copper germanium telluride [P31m] by r²SCAN => computed band gap 0.0 eV
Ru2TiMoSi4 [Pm] by r²SCAN => density of states within about 0.2 eV of the Fermi level 0.583 states/eV per atom
GeSc4STe6 [P-3m1] by r²SCAN+rVV10 (remark: without LO-TO splitting) => top optical phonon 277 cm⁻¹
Ni2CuIn [I4/mmm] by GGA-PBEsol => energy of formation -0.1 eV per atom
Mg2InN [P63/mmc] by WC => computed band gap 0.0 eV
AgNiP [P4/nmm], on the lattice of MgNiP by r²SCAN => density of states within about 0.2 eV of the Fermi level 0.672 states/eV per atom, Drude plasma energy (mean over directions) 5.614 eV, Drude plasma energy (in the basal plane) 5.988 eV, Drude plasma energy (along c) 4.778 eV, resistivity times mean free path, ρλ (mean over directions) 8.198 10⁻¹⁶ Ω m², resistivity times mean free path, ρλ (in the basal plane) 7.325 10⁻¹⁶ Ω m²
HfAs2O6F2 [P-3m1] by optB86b-vdW (remark: doubtful: it includes the strain energy of another functional's geometry) => energy of formation -2.1 eV per atom
cesium hexafluoroiodate(V) [R-3], -1% biaxial strain in the (10-10) plane by evGW0@r²SCAN => computed band gap 7.4 eV
Sc2Ni2Si [Immm] by vdW-DF2 => density of states within about 0.2 eV of the Fermi level 0.860 states/eV per atom
PbCd2Se3 [Imm2] by r²SCAN => highest zone-centre vibration of the computed cell 178.4 cm⁻¹
BaO3 [Aea2] by PBE0+SOC => elastic Debye temperature 243.8 K
NbVN2 [P-6] by PET-MAD-S 1.6 (machine-learned potential) (remark: without LO-TO splitting) => top optical phonon 700 cm⁻¹
Pd2CuZn5 [I4/mmm] by MACE-MPA-0 (machine-learned potential) => shear modulus (Hill average) 39.70 GPa, Young's modulus (Hill average) 106.7 GPa, elastic constant C11 180.6 GPa, elastic constant C12 62.15 GPa, elastic constant C13 103.6 GPa, elastic constant C33 127.6 GPa
In2GaAlN4 [P-42m], -1% biaxial strain in the (001) plane by MS-B86bl => volume 13 Å³ per atom
ordered Zn0.5Hg0.5C2N2Se1.5S0.5 [P1] by MACE-MPA-0 (machine-learned potential) (remark: doubtful: it relaxed to a cell whose proportions differ from the given one's by over 8%) => lowest optical phonon at the zone centre (negative if imaginary) 30.54 cm⁻¹
ordered GaTe0.5Se0.5 [P-6m2], -2.4% uniaxial strain along [11-20] by rVV10 => energy relative to the unstrained cell 3.576 meV/atom, uniaxial stress, positive in tension -1.716 GPa
Ga3BNAs3 [Amm2] by PET-MAD-S 1.6 (machine-learned potential) => elastic Debye temperature 426.5 K
CaAuAlSi2 [I-4m2] by HSE => energy of formation -0.4 eV per atom
Rb2AuCuSe2 [C2/m] by GGA-PBEsol => lowest optical phonon at the zone centre (negative if imaginary) 24.41 cm⁻¹, mean electronic relative permittivity 5.129, long-wavelength refractive index (mean over directions) 2.265
Fr2RbBiH5F [I4mm] by GGA-PBEsol => mean electron mass 0.47 electron masses
RuPt2 [P-3m1] by HSE => density of states within about 0.2 eV of the Fermi level 0.941 states/eV per atom, mean Fermi velocity 5.143 10⁵ m/s
MgY2Se4 [R-3m] by rVV10 (remark: without LO-TO splitting) => top optical phonon 261 cm⁻¹
Si2ClF5 [I4mm] by SevenNet-0 (machine-learned potential) (remark: doubtful: it relaxed to a cell whose proportions differ from the given one's by over 8%) => energy of formation -2.3 eV per atom
BaPt5 [P6/mmm] by HSEsol+SOC (remark: doubtful) => density of states within about 0.2 eV of the Fermi level 0.472 states/eV per atom